PET-OMAD-S (machine-learned potential) gives LiScCu4 [F-43m] a softest optical mode frequency at q = 0 (negative if unstable) of 108.9 cm-1.
MACE-MPA-0 (machine-learned potential) gives RbInSe [Cmcm] (uniaxially strained by +2% along [010], zero transverse strain) a softest optical mode frequency at q = 0 (negative if unstable) of 38.82 cm-1.
DFT (PBEsol) predicts that La4Si3GeO14 [Pm] has a softest optical mode frequency at q = 0 (negative if unstable) of 61.46 cm-1, a ⟨ε∞⟩ of 3.447 and a polarization-averaged long-wavelength refractive index of 1.857.
PET-OMat-S (machine-learned potential) predicts that AgAl5 [P2/m] has a softest optical mode frequency at q = 0 (negative if unstable) of 77.22 cm-1.
MACE-MPA-0 (machine-learned potential) predicts that HfTiCu [P4/nmm] has a softest optical mode frequency at q = 0 (negative if unstable) of 76.58 cm-1.
DFT (r2SCAN) predicts that Pb4SSe3 [P4/mmm] has a softest optical mode frequency at q = 0 (negative if unstable) of -47.02 cm-1.
MACE-MPA-0 (machine-learned potential) predicts that CdHgSeTe [Pm] (+1.6% uniaxial strain along [001], other dimensions held) has a softest optical mode frequency at q = 0 (negative if unstable) of 23.08 cm-1.
PET-OMat-S (machine-learned potential) gives ZrHf2CN2 [Imm2] a softest optical mode frequency at q = 0 (negative if unstable) of 126.3 cm-1.
DFT (PBEsol) gives In2GaP2Bi [Cm] a softest optical mode frequency at q = 0 (negative if unstable) of 22.90 cm-1.
hybrid DFT (HSE06) gives K3TaSeTe3 [R3m] (+1.6% strain applied along the [1-100] axis) a softest optical mode frequency at q = 0 (negative if unstable) of 43.09 cm-1.
DFT (PBEsol) predicts that CsRbCaF4 [I4mm] has a softest optical mode frequency at q = 0 (negative if unstable) of 40.57 cm-1, a ⟨ε∞⟩ of 2.255, a polarization-averaged long-wavelength refractive index of 1.502 and an optical birefringence (extraordinary minus ordinary) of 0.006.
DFT (PBEsol) predicts that Co2NiAl [P4/mmm] (-1% uniaxial strain along [110]) has a softest optical mode frequency at q = 0 (negative if unstable) of 190.5 cm-1.